According to r2SCAN+rVV10, MgB7 (magnesium heptaboride) (Imma, no. 74) has a ΔHf of -0.16 eV per atom.
According to r²SCAN, TiWN2 (Pnma, no. 62) has an elongation of the equilibrium morphology of 1.1, an equilibrium morphology flatness of 1.01, a percentage area of the main crystallographic form in the equilibrium habit of 34 %, a Wulff-shape surface energy Σγ_hkl A_hkl/ΣA_hkl of 1.81 J/m2, a formation energy of a 5-nanometer particle of -0.879 eV per atom and a sphericity (Wulff construction) of 0.94.
At the HSE06 level, CuIn15Sb8P8 (C2, no. 5) shows a calculated E_gap of 0.00 eV.
According to r²SCAN, Cu3NbSe4 (copper niobium selenide) (I-42m, no. 121) has a ΔHf of -0.45 eV per atom.
According to r²SCAN, Nb3Rh7 (C2/m, no. 12) has a calculated density of 11.22 g cm⁻³, a decomposition energy (negative if stable) of 16 meV/atom, an E_coh per atom of 6.28 eV per atom and a Fermi-level density of states of 0.69 per eV per atom.
At the r²SCAN level, ThMn2Si2 (I4/mmm, no. 139) shows a ΔHf of -0.64 eV per atom.
Measurements on LuCl3 (C2/m) find a density of 4 g/cm³. According to r2SCAN+rVV10, LuCl3 (lutetium chloride) (P6_3/mmc, no. 194) has a calculated density of 3.80 g cm⁻³, a decomposition energy (negative if stable) of 116 meV/atom and an E_coh per atom of 4.64 eV per atom.
According to r2SCAN+U, Mg2V3O8 (P6_3mc, no. 186) has a rigidity modulus of 69 GPa and a Young's modulus of elasticity of 181 GPa.
According to HSE06, Vac_{O}^{×} in Ba2ZnTeO6 (Fm-3m, no. 225) (oxygen-rich environment) has a ΔEf of 2.92 eV.
According to the study of doping limits (r2SCAN, against HSE06's band edges), Hg2SnSiP4 (I-4, no. 82) has a depth of the n-type pinning level below the bottom of the conduction band of -0.19 eV and a p-type Fermi-level pinning energy above the valence-band maximum of 0.44 eV.
According to r²SCAN, Zr3WN6 (Ibca) has a calculated density of 7.20 g cm⁻³ and an E_coh per atom of 6.77 eV per atom.
According to r2SCAN+rVV10, Ag8BiTe6 (R-3, no. 148) has an average volume per atom of 25.6 Å³/atom.
According to r²SCAN, Pd6CuGa2 (P4_2/mnm, no. 136) has a calculated E_gap of 0.00 eV.
At the r²SCAN level, the (11-3) surface of Ba3SrRu2O9 (C2/c) (remark: perhaps lowered by a distortion) shows a specific surface energy of 1.03 J/m2.
At the r²SCAN level, Ag2BeSnTe4 (I-4, no. 82) shows a calculated density of 5.84 g cm⁻³, a decomposition energy (negative if stable) of -4 meV/atom and an E_coh per atom of 2.98 eV per atom.
At the HSE06 with spin-orbit coupling where it matters, averaged at 300 K, over all directions level, ZnInPTe (R3m, no. 160) shows an average effective mass of holes with the HSE06 hybrid functional of 0.36 m0.
According to r²SCAN, Tl2Ge2Se5 (C2/c) has a r2SCAN electronic dielectric constant of 7.54.
According to r²SCAN, the (112) surface of Co5Pt2 (C2/m, no. 12) has a ΔE_O* (r2SCAN) of -0.251 eV.
According to r²SCAN, the (131) surface of TaWB (Cmcm, no. 63) has a specific surface energy of 3.67 J/m2.
At the r2SCAN+U level, Ca8La8Fe8Sn7GeO48 (P1, no. 1) shows an average volume per atom of 12.3 Å³/atom.
At the HSE06 level, Gd3AuO6 (P-1, no. 2) shows a calculated E_gap of 3.51 eV.
According to LDA, Zr48CrSi15 (P1) has a ΔHf of -0.55 eV per atom.
According to r²SCAN, the (101) surface of Hf3Si (P4_2/n, no. 86) has an electron work function of 3.70 eV.
At the HSE06 level, CsTmW2O8 (P-3m1, no. 164) (remark: 4f moments left out) shows a net spin moment of 0.00 Bohr magnetons per atom.